- transition state for diffusion of H into the Ni-terminated δ-Ni2Si(100) surface, axes b < a < c, the most weakly bound atom of an adsorbed layer of 9.6 H atoms/nm² (5 per cell), with the others left on the surface, between its most stable site up to 2.15 Å deep and that 2.15 to 4.3 Å deep: rev-vdW-DF2 H vibrational frequency (lower of two transverse modes, frozen lattice) 1136 1/cm, H vibrational frequency (higher of two transverse modes, frozen lattice) 1852 1/cm
- amorphous indium gallium zinc oxide with an atomic ratio of In:Ga:Zn = 2:3:1, O atom (bonded to 2 In, 1 Ga and 1 Zn; to 2 In and 1 Zn without the defect; 3.63 Å from the defect) at interstitial H (charge +1; as a hydroxyl; nearest metals Ga at 2.5 Å, Zn at 2.6 Å, Zn at 2.8 Å, In at 2.9 Å and In at 2.9 Å): DFT (r2SCAN) (remark: such values missed their lab check; a learned potential made the glass; the sign means little, as η is near 1) oxygen-17 quadrupolar coupling C_Q -1.31 MHz, quadrupolar asymmetry 0.90
- amorphous indium gallium zinc oxide with an atomic ratio of In:Ga:Zn = 1:4:1, O atom (bonded to 1 In and 2 Ga; 3.56 Å from the defect) at interstitial H (charge +1; as a hydroxyl; nearest metals Ga at 2.4 Å, Zn at 2.5 Å, Ga at 3.1 Å, Ga at 3.2 Å and Ga at 3.3 Å): LAK on r²SCAN geometries (remark: such values missed their lab check; a learned potential made the glass; includes a lasting rearrangement of the glass) oxygen-17 quadrupolar coupling C_Q 5.41 MHz
- formation of CH₃C(CH₃)OH* and H* from CH₃CH(CH₃)OH* on the Ir(111) slab with EtCp preadsorbed at a surface density of 1.9 nm⁻², 1.61 nm² cell: r²SCAN+rVV10//rev-vdW-DF2 (remark: the same calculation in rev-vdW-DF2 missed its lab check on clean surfaces' barriers; any barrier to entering the layer is left out) transition-state energy referenced to the vapor-phase reactant -0.03 eV
- the reactant complex of the gas-phase protolysis MoO2Cl2 + CH3CH2OH → MoO2(CH3CH2O)Cl + HCl, singlet: PBE0-D3(BJ)//ωB97X-D3(BJ) (remark: not checked against measurements) relative enthalpy at 298 K (vs. separated reactants) -44.6 kJ mol⁻¹
- reaction Hf(MeCp)2(CH3)* → Hf(MeCp)2* + CH3* on Si-terminated HfSi(210) (axes b < c < a): rev-vdW-DF2 dTS(Hf-C), breaking bond 4.44 Å, magnitude of the TS imaginary frequency with the slab atoms held fixed 64 1/cm, net atomic Bader charges summed over the adsorbate in the transition state -0.25 e, ZPVE correction to the forward barrier height -0.02 eV
- amorphous In-Ga-Zn oxide (In:Ga:Zn = 1:1:2), O atom (bonded to 1 Ga and 2 Zn; 2.69 Å from the defect) at an O vacancy holding one H (charge -1; as H on metal; the missing O was bonded to 2 Ga and 1 Zn; nearest metals Ga at 1.5 Å, Ga at 1.7 Å, Zn at 2.1 Å, Zn at 3.2 Å and Zn at 3.4 Å): HSE06 on r²SCAN geometries (remark: such values missed their lab check; a learned potential made the glass; metals trap two of the electrons, and in HSE06 such forms are almost never as stable as charge +1) oxygen-17 quadrupolar coupling C_Q 3.84 MHz
- bare hexagonal La2O3(0001), ordered monolayer of the thiol C18H38S (R-SH → RS* + H*, R = octadecyl, H* on a surface anion): BEEF-vdW on rev-vdW-DF2 geometries (remark: not checked against measurements; a small difference, which magnifies errors; at one density or more, includes a rearrangement of the surface) incremental reaction energy per added molecule (2.99 → 3.74 nm⁻², negative if exothermic) -3.4 eV, incremental reaction energy per added molecule (3.74 → 4.99 nm⁻², negative if exothermic) 4.5 eV
- SiCl3CH3 adsorbed on Co/Si-terminated CoSi2(110): optB88-vdW//rev-vdW-DF2 (remark: the same calculation in rev-vdW-DF2 missed its lab check) adsorbate binding energy (negative = attractive) -0.59 eV, formation energy with CH₄(g), SiH₄(g), HCl(g) and H₂(g) as reference species -3.05 eV
- zinc-blende Ge₀.₅Si₀.₅, Na-on-Ge substitution (Na_Ge): DFT (r2SCAN) (remark: this charge state isn't settled) nearest-neighbour distance dNN of Na (neighbour: Si), charge +1 2.79 Å, off-centre displacement of the Na atom at charge +1 1.05 Å
- CO₂ on defective single-layer MoS₂ (unsupported), with 1 in 16 S sites of the top S layer vacant, coverage 0.72 per nm², intact: rev-vdW-DF2//r²SCAN+rVV10 (remark: not checked against measurements) electronic adsorption energy ΔE_ads, exothermic negative -0.17 eV
- C (Fd-3m), Cr on C's site, charge -1, spin 1/2, about D2d symmetry, nucleus: C with 4 C at 1.52 to 1.54 Å, 5.05 Å from the atom with the most spin, mean of 4 alike: DD-PBE0 on HSE06 geometries A_iso(¹³C) 1.41 MHz, dipolar ¹³C hyperfine coupling constant T (A∥ = a_iso + 2T) 0.14 MHz, integrated spin magnetization in the atom's Voronoi volume 0.001 electrons
- reaction CH₃CH₂CH₂* → CH₃CH₂CH* + H* on Si-terminated ZrSi₂(021) (axes c < a < b): rev-vdW-DF2 (remark: not checked against measurements) ΔrE for separately adsorbed species 0.32 eV
- a-SiO₂ (4.1 OH/nm²), reaction (O)2Zr(NMe2)2* + H2O → (O)2Zr(NMe2)(OH)* + HNMe2 (co-reactant's ligand exchange; following O-H* + Zr(NMe2)4 → O-Zr(NMe2)3* + HNMe2 and then O-H* + O-Zr(NMe2)3* → (O)2Zr(NMe2)2* + HNMe2; the grafted Zr is bonded to two O and one OH of the surface), 1.45 nm² cell: RPBE//r²SCAN+rVV10 (remark: not checked against measurements; includes a rearrangement of the surface; one patch of a glass that a learned potential made) adsorption energy prior to reaction (negative values indicate binding) -0.45 eV
- magnesium and germanium co-doped zinc blende GaN, 8.33 at.% Mg and 8.33 at.% Ge on the cation sublattice, stress-free, one quasi-random Ga40Mg4Ge4N48 cell: DFT-PBEsol (remark: not checked against measurements) unit-cell dimension a 4.509 Å
- solid V(C8H11)2 (C8H11 has SMILES CC1(C)C=C[CH-]C=C1), molecular crystal, space group P21/c, 4 formula units per primitive cell: PBE0-D4//rev-vdW-DF2 (remark: the same calculation in rev-vdW-DF2 missed its lab check on differences between like compounds) vibrationless sublimation energy Δ_subE at 0 K 79.1 kJ mol⁻¹, sublimation enthalpy at 298 K, estimated as the static lattice energy magnitude minus 2RT 74.1 kJ mol⁻¹, DFT-D4 dispersion term in the electronic sublimation energy 95.1 kJ mol⁻¹
- GaEt3 adsorbed on Ge(100)-(2×1), with one OH and one H on each dimer, and every OH on the same side of the row, coverage 0.78 per nm², reacted: split into GaC4H11O (with OH from the surface, on O) and C2H5 (on Ge), 1 Ga-C bond opened: r²SCAN+rVV10 (remark: not checked against measurements; other products may be lower) reaction energy for chemisorption from the gas, with reaction at the surface (negative = exothermic) -1.92 eV
- Pca2_1 Hf₀.₅Zr₀.₅O₂(111) ferroelectric capacitor with Pt(111) electrodes under short-circuit boundary conditions, 6 cation planes thick, ordered alloy, fcc Pt strained to fit the film, abrupt single-domain model, polarization counted from cubic fluorite, with Nb in place of all the outermost cations and 1/2 O added for each outermost cation at its top interface, polarized away from the top interface, at the interface that the polarization points toward: r²SCAN+rVV10 (remark: not checked against measurements; an electrode reconstructed) d_int (last cation plane of the film to first plane of the electrode) 2.75 Å, first-layer buckling of the electrode 0.35 Å, Bader charge per unit area of the electrode half nearer the interface -1.82 e/nm², avg. Bader charge, outermost film O -1.24 e, largest outward offset of the film's O from its terminal cation layer 0.81 Å
- Mo substituting for Ni at the coincidence interface of NiAl(110) with bcc Ta(110), one solute atom per 0.70 nm², matched at 2:3 surface cells, rotated by 0°, Ta strained by 0.1% and 0.1%: RPBE (remark: not checked against measurements; an idealized interface, with no sites tried inside the Ta) E_seg,min (from a substitutional site in bulk NiAl, negative if bound) -0.57 eV
- P on Si's site with added H near the interface of nitrided SiO2 on 4H-SiC(11-20), 2.2 Å into the 4H-SiC from interface 1: hybrid DFT (HSE06) (remark: one site in one model; its depth differs with its charge; not checked against measurements) hydrogen binding energy (positive when bound, relative to the free atom) for a charge-conserving reaction at q = +1 0.68 eV, binding energy with respect to free atomic hydrogen (positive when bound) for EF at the valence band edge of 4H-SiC 3.32 eV, binding energy with respect to free atomic hydrogen for a mid-gap Fermi level in 4H-SiC (positive means favourable) 1.76 eV, energy released on binding a free H atom with the Fermi level at the bottom of the 4H-SiC conduction band 2.03 eV
- BaF2(111), reaction Ba(Me2amd)* + F* + H(Me2amd)(g) → Ba(Me2amd)2* + HF(g) (Me2amd = N,N'-dimethylacetamidinate) at a top Ba atom (originally bonded to 7 F), 1.48 nm² cell: RPBE//r²SCAN+rVV10 (remark: not checked against measurements) ΔE_uptake of the ligand 2.05 eV
- a-InGaO (In:Ga = 1:2), Ga atom (with a share of the trapped electrons; neighbours O at 1.90, 1.93 and 1.94 Å; nearest metal Ga at 2.62 Å; 1.71 Å from the defect) at an O vacancy with one H 2.3 Å away (charge -1; as H on metal; the missing O was bonded to 1 In and 3 Ga; the metals nearest to the vacant site are Ga at 1.6 Å, Ga at 1.7 Å, Ga at 2.3 Å, In at 2.7 Å and Ga at 3.3 Å): HSE06 on r²SCAN geometries (remark: such values missed their lab check; a learned potential made the glass; metals trap two of the electrons, and in HSE06 such forms are almost never as stable as charge +1; the sign means little, as η is near 1) ⁷¹Ga quadrupole coupling constant (C_Q) 18.3 MHz, quadrupolar asymmetry 0.97
- reaction of Pt(NH₂)₃F₃ with NH₃ to form Pt(NH₂)₄F₂ and HF in the gas phase: ωB97X-D3(BJ) (remark: spin-contaminated) activation entropy at 298 K and 1 bar relative to the separated reactants on the singlet surface -178.5 J/(mol K), ZPE contribution to ΔH‡ relative to the separated reactants on the singlet surface 20.4 kJ mol⁻¹
- Al on Si's site in a stack of amorphous HfO2 and amorphous SiO2 between TiN(001) electrodes with 1.7 more O per nm², 9.9 Å from the electrode's outer plane at interface 2 (with the amorphous SiO2) and 0.9 Å from the boundary between the oxides, in the amorphous SiO2, at a site bonded to 4 O, 8.6×10¹³ per cm²: LAK (remark: one site in one model; includes a wider rearrangement of the stack; a lone defect's would differ; not checked against measurements) formation energy at the electrode's Fermi level (against fcc Al and Si) -2.33 eV
- amorphous MgAl2O4, one H2O molecule, at one cell's bottleneck, centred 1.09 Å from the nearest atom of the undisturbed glass, closest contact H to O 1.47 Å, at the transition state: r²SCAN+rVV10 (remark: a learned potential made the glass; bonds of the glass change; for the intact gas, which may also react with the glass; the gas reacts beyond the saddle) 7th highest harmonic normal-mode frequency of the gas species with the glass network fixed 540 1/cm, 8th highest harmonic normal-mode frequency of the gas species with the glass network fixed 340 1/cm
- amorphous Ga2O3, O atom (bonded to 3 Ga; 2.06 Å from the defect) at interstitial H (charge +1; as a hydroxyl; nearest metals Ga at 2.4 Å, Ga at 2.4 Å, Ga at 2.8 Å, Ga at 3.0 Å and Ga at 3.3 Å): DFT (r2SCAN) (remark: not checked against measurements; a learned potential made the glass; without the cell's charged background, about 0.2 eV higher per unit of positive charge; with the core hole its sign may differ) ΔEB(O 1s, initial state) with respect to the pristine-film O average 0.41 eV, O 1s BE shift (initial state only, same atom, defective minus pristine) 0.14 eV
- CCH(O)CH₂CH₂CCHCH₂CH₂ ring adsorbed on Rh(100): rev-vdW-DF2 (remark: some starts fell apart, so it may be short-lived) smallest bond length between O of the adsorbate and Rh of the surface 2.06 Å, smallest bond length between C of the adsorbate and Rh of the surface 2.03 Å, O-C bond length of the adsorbed species 1.43 Å, longest C–C bond in the adsorbed species 1.56 Å
- clean Au(111), ordered monolayer of the phosphonic acid C7H9O3P (R-PO(OH)2 → RPO3H* + ½ H2, R = benzyl), 4.58 molecules per nm², 2 per cell: rev-vdW-DF2 (remark: without the herringbone reconstruction) average number of bonds anchoring the adsorbate to the surface 2 per molecule, mean O_ads–Au_surf bond length 2.29 Å
- hexagonal NbB₂ (No. 191), Sn diffusion by exchange with a vacancy, on Nb's site, paired with a vacancy of Nb: PBEsol on r²SCAN geometries (remark: the same calculation in r2SCAN missed its lab check) activation energy of diffusion at a fixed vacancy concentration 4.79 eV
- Si-N bond breaking by acid hydrolysis (H₃O⁺ in water, Si3N4 cluster model SiF₃-N(SiH₃)₂), 2 further explicit waters, etchant at 1 mol/L, associative path: ωB97M-V/SMD//B3LYP-D4 (remark: this method missed its lab check; in ωB97M-V/SMD it lies below a neighboring minimum, so is no barrier from that side) G_rel of the 3rd TS (H transfer, T = 25 °C, zero at separated reactants) 34.5 kJ mol⁻¹
- atomic N adsorbed on amorphous Si2N2O with 1.7 NH2, 3.4 OH and 3.4 NH per nm², coverage 0.85 per nm²: r²SCAN+rVV10 (remark: one small patch, and a learned potential made the glass; the surface is metastable, as it has a lower form; a bond of the surface opens) net Bader charge of the adsorbate -0.94 e, vacuum-level change caused by the adsorbate 0.14 eV, absolute value of the Hirshfeld magnetic moment on the adsorbate 0.57 μ_B
- Hf_Si near the HfO₂/Si(001) interface, 2.7 Å into the Si from interface 2, the lower (001) face of Si against HfO2, at a site bonded to 4 Si, Fermi level at the VBM of Si, against hcp Hf and Si: DFT (r2SCAN) (remark: one site in one model; not checked against measurements) formation energy for a defect charge of -1 3.07 eV